r2SCAN+rVV10 gives the band of the rock of CH3 bonded to N (mixed with the antisymmetric deformation of CH3 bonded to N; the highest in wavenumber of 3 such; 3 modes per cell) at the reacting site after the step Ge-O-H* + Hf(NMe2)4 → Ge-O-Hf(NMe2)3* + HNMe2 (earlier: GeCl4 binds at O-H and loses Cl as HCl, then H2O replaces the grafted group's Cl with OH, releasing HCl (three times)) on α-cristobalite SiO2(101) with 4.9 single silanols per nm² (1.6 nm² cell) (remark: such values missed their lab check in r2SCAN+rVV10; the product may have lower forms) an ω_harm (intensity-weighted mean) of 1274 cm^-1.